Computed values

crystal & symmetry & system & functional & remark & result \\
\hline
ilmenite MgTiO$_3$ & - & uniaxially strained by -3.6% along [1-100], zero transverse strain & CHGNet 0.3.0 (machine-learned potential) & - & total energy per atom referenced to zero strain 11.40 meV atom⁻¹; uniaxial stress (+ tensile, − compressive) -9.938 GPa \\
ZnCd$_2$Se$_3$ & P3m1 & [0001] axis strained uniaxially by -3% & PET-OMAD-S (machine-learned potential) & - & total energy per atom referenced to zero strain 5.022 meV atom⁻¹; uniaxial stress (+ tensile, − compressive) -1.992 GPa \\
Sr$_3$Ca$_3$Pt$_3$Ag$_2$Au & C2 & under biaxial strain of +1.2% in the (100) plane & PET-OMat-S (machine-learned potential) & - & total energy per atom referenced to zero strain 2.042 meV atom⁻¹; avg. in-plane stress (+ = tension) 0.992 GPa \\
BaTiO$_3$ & Amm2 & +1.5% shear deformation between [001] and [010] & rigid-ion Morse (force field) & doubtful & total energy per atom referenced to zero strain 0.435 meV atom⁻¹; τ$_{shear}$ 0.727 GPa \\
GdTeSe$_2$O & P4/nmm & +3.6% shear deformation between [100] and [001] & PET-OMat-S (machine-learned potential) & - & total energy per atom referenced to zero strain 1.543 meV atom⁻¹; τ$_{shear}$ 0.594 GPa \\
α-Li$_2$O & - & [001] axis strained uniaxially by -1% & r2SCAN meta-GGA & - & total energy per atom referenced to zero strain 0.686 meV atom⁻¹; uniaxial stress (+ tensile, − compressive) -1.953 GPa \\
LaInTe$_2$ & R3m & [11-20] axis strained uniaxially by +1% & DFT-LDA & - & total energy per atom referenced to zero strain 0.286 meV atom⁻¹; uniaxial stress (+ tensile, − compressive) 0.272 GPa \\
rhombohedral BaBiO$_3$ & R-3 & [0001] axis strained uniaxially by -1.6% & PET-OMat-S (machine-learned potential) & - & total energy per atom referenced to zero strain 1.592 meV atom⁻¹; uniaxial stress (+ tensile, − compressive) -1.863 GPa \\
NaSbSe$_2$ & R-3m & under biaxial strain of +0.75% in the (11-20) plane & DFT (PBEsol) & - & total energy per atom referenced to zero strain 0.680 meV atom⁻¹; avg. in-plane stress (+ = tension) 0.566 GPa \\
ordered Ba$_{0.5}$Sr$_{0.5}$Te & R-3m & uniaxially strained by +3% along [11-20], zero transverse strain & r2SCAN meta-GGA & - & total energy per atom referenced to zero strain 6.211 meV atom⁻¹; uniaxial stress (+ tensile, − compressive) 1.582 GPa \\
alpha-B & - & [11-20] axis strained uniaxially by +1.5% & rMS-RPBEl & - & total energy per atom referenced to zero strain 2.028 meV atom⁻¹; uniaxial stress (+ tensile, − compressive) 5.941 GPa \\
In$_3$Ga$_3$Sb$_2$P$_4$ & Cm & under biaxial strain of +1.6% in the (001) plane, other dimensions fixed & r2SCAN meta-GGA & - & total energy per atom referenced to zero strain 5.968 meV atom⁻¹; avg. in-plane stress (+ = tension) 2.253 GPa \\
Ga$_7$P$_3$As$_3$Sb & R3m & [0001] axis strained uniaxially by +2.4% & DFT (PBEsol) & - & total energy per atom referenced to zero strain 5.139 meV atom⁻¹; uniaxial stress (+ tensile, − compressive) 2.954 GPa \\
ordered Mg$_{0.5}$Zn$_{0.5}$O & I4$_1$/amd & under biaxial strain of -1.5% in the (001) plane & WC & - & total energy per atom referenced to zero strain 4.428 meV atom⁻¹; avg. in-plane stress (+ = tension) -5.253 GPa \\
In$_5$AlAs$_6$ & P3m1 & [1-100] axis strained uniaxially by -0.75% & r2SCAN meta-GGA & - & total energy per atom referenced to zero strain 0.398 meV atom⁻¹; uniaxial stress (+ tensile, − compressive) -0.618 GPa \\
ordered Cd$_{0.25}$Zn$_{0.75}$Te & P-4m2 & under biaxial strain of +1.6% in the (001) plane & DFT-LDA & - & total energy per atom referenced to zero strain 2.531 meV atom⁻¹; avg. in-plane stress (+ = tension) 0.854 GPa \\
cubic BaZrO$_3$ & Pm-3m & +4.5% shear deformation between [110] and [001] & rigid-ion Morse (force field) & - & total energy per atom referenced to zero strain 7.742 meV atom⁻¹; τ$_{shear}$ 3.734 GPa \\
TiMo$_3$Si$_2$C$_6$ & P3m1 & [0001] axis strained uniaxially by -1.5% & MACE-MPA-0 (machine-learned potential) & - & total energy per atom referenced to zero strain 1.129 meV atom⁻¹; uniaxial stress (+ tensile, − compressive) -2.064 GPa \\
ordered KCuSe$_{0.25}$S$_{0.75}$ & Imm2 & under biaxial strain of -2.4% in the (010) plane & r2SCAN meta-GGA & - & total energy per atom referenced to zero strain 12.81 meV atom⁻¹; avg. in-plane stress (+ = tension) -4.058 GPa \\
ordered BeS$_{0.5}$Se$_{0.5}$ & P-4m2 & under biaxial strain of +2% in the (100) plane, other dimensions fixed & r2SCAN meta-GGA & - & total energy per atom referenced to zero strain 8.186 meV atom⁻¹; avg. in-plane stress (+ = tension) 4.099 GPa \\
Ta$_2$Nb$_2$AsN$_3$ & Pmm2 & under biaxial strain of +0.8% in the (001) plane & MACE-MPA-0 (machine-learned potential) & doubtful: it relaxed to a cell whose proportions differ from the given one's by over 8% & total energy per atom referenced to zero strain 1.858 meV atom⁻¹; avg. in-plane stress (+ = tension) 2.883 GPa \\
ordered Cd$_{0.75}$Zn$_{0.25}$S$_{0.75}$Te$_{0.25}$ & P3m1 & under biaxial strain of -1.5% in the (0001) plane & DFT (PBEsol) & - & total energy per atom referenced to zero strain 3.228 meV atom⁻¹; avg. in-plane stress (+ = tension) -1.378 GPa \\
ZrCoAs & F-43m & -2.4% biaxial strain in the (001) plane & PET-OMat-S (machine-learned potential) & - & total energy per atom referenced to zero strain 18.66 meV atom⁻¹; avg. in-plane stress (+ = tension) -7.913 GPa \\
Mg3NSb & Pm-3m & -1.6% biaxial strain in the (001) plane & DFT (PBEsol) & - & total energy per atom referenced to zero strain 4.686 meV atom⁻¹; avg. in-plane stress (+ = tension) -2.933 GPa \\
ordered CuZn$_{0.5}$Cd$_{0.5}$VO$_4$ & C2/m & under biaxial strain of +4.5% in the (001) plane, other dimensions fixed & r2SCAN meta-GGA & - & total energy per atom referenced to zero strain 31.85 meV atom⁻¹ \\
monoclinic HfO$_2$ & - & under biaxial strain of +1% in the (010) plane & PET-OMat-S (machine-learned potential) & - & total energy per atom referenced to zero strain 2.195 meV atom⁻¹; avg. in-plane stress (+ = tension) 3.034 GPa \\
CsH2N & Cm & +1% biaxial strain in the (100) plane & vdW-DF2 & - & total energy per atom referenced to zero strain 0.106 meV atom⁻¹; avg. in-plane stress (+ = tension) 0.225 GPa \\
CuInSe2 & P-4m2 & -1.5% biaxial strain in the (001) plane & PET-OMAD-S+D3(BJ) (machine-learned potential) & - & total energy per atom referenced to zero strain 1.819 meV atom⁻¹; avg. in-plane stress (+ = tension) -0.826 GPa \\
ordered ZnSe$_{0.5}$Te$_{0.5}$ & R3m & under biaxial strain of +2% in the (0001) plane & Stillinger-Weber (force field) & - & total energy per atom referenced to zero strain 8.736 meV atom⁻¹; avg. in-plane stress (+ = tension) 2.583 GPa \\
YScInN3 & P3m1 & -3% biaxial strain in the (0001) plane & PET-OMAD-S (machine-learned potential) & - & total energy per atom referenced to zero strain 29.35 meV atom⁻¹; avg. in-plane stress (+ = tension) -13.01 GPa \\
ordered Ga$_{0.75}$Al$_{0.25}$As$_{0.5}$Sb$_{0.5}$ & R3m & [1-100] axis strained uniaxially by +2% & GAM & - & total energy per atom referenced to zero strain 2.363 meV atom⁻¹; uniaxial stress (+ tensile, − compressive) 1.486 GPa \\
Ba$_2$CuO$_2$F & R-3m & under biaxial strain of -1% in the (0001) plane & r2SCAN meta-GGA & - & total energy per atom referenced to zero strain 0.988 meV atom⁻¹; avg. in-plane stress (+ = tension) -0.739 GPa \\